Calculated properties

OFR2 run on Ba2PtSi (No. 38), point defect Cs_Ba (next to 6 Ba, 3 Pt and 4 Si), 1 out of 16 (remark: doubtful: it includes the strain energy of another functional's geometry) finished: substitutional energy = 1.13 eV
DFT-r2SCAN run on LaIn2Sn (No. 123), point defect Sr_La, 1 out of 8 finished: substitutional energy = 0.86 eV
DFT-HSE06 run on Sr2Cr3As2O2 (No. 5), point defect Si_As, 1 out of 8 (remark: doubtful: it includes the strain energy of another functional's geometry) finished: substitutional energy = 1.74 eV
DFT-HSE06 run on HfW4O12 (I4/mmm), Nb substituting for W, 1 in 16 finished: substitutional energy = -2.75 eV
r2SCAN+rVV10 run on cubic STO, point defect Br_O, 1 out of 24 finished: substitutional energy = 6.11 eV
optPBE-vdW run on Ca2Pt4GaSi3 (No. 21), point defect As_Si (5-fold site), 1 out of 9 (remark: doubtful: it includes the strain energy of another functional's geometry) finished: substitutional energy = 0.50 eV
DFT-PBEsol run on strontium orthostannate (No. 64), point defect Pb_Sr, 1 out of 8 finished: substitutional energy = 3.95 eV
PET-MAD-S 1.6 (machine-learned potential) run on MgLa2Zn4In3 (No. 21), point defect Cd_In (4-fold site), 1 out of 9 finished: substitutional energy = 0.52 eV
DFT-r2SCAN run on CaGe2O5 (No. 2), point defect H_O (site 1 of 5), 1 out of 20 finished: substitutional energy = 4.55 eV
DFT-PBEsol run on lithium thioantimonate (No. 121), point defect Sn_Sb, 1 out of 8 finished: substitutional energy = 0.58 eV
DFT-r2SCAN run on dinickel germanide (No. 194), point defect Ga_Ge, 1 out of 12 finished: substitutional energy = -0.36 eV
DFT-r2SCAN run on Sr3Sn2O7 (Cmcm), As substituting for O (site 1 of 4), 1 in 28 finished: substitutional energy = 7.40 eV
DFT (LDA) run on τ-manganese aluminum, point defect Ir_Mn, 1 out of 16 (remark: doubtful: it includes the strain energy of another functional's geometry) finished: substitutional energy = -1.27 eV
DFT (LDA) run on KCdCl3 (Imma), Zn substituting for Cd, 1 in 6 (remark: doubtful: it includes the strain energy of another functional's geometry) finished: substitutional energy = -0.10 eV
r2SCAN+D3(BJ)-ATM run on Hf3Ta4NbC8 (No. 8), point defect P_C (site 2 of 8), 1 out of 24 finished: substitutional energy = 1.26 eV
DFT-r2SCAN run on Ca3AlO (No. 221), point defect Na_Ca, 1 out of 24 (remark: doubtful) finished: substitutional energy = 1.21 eV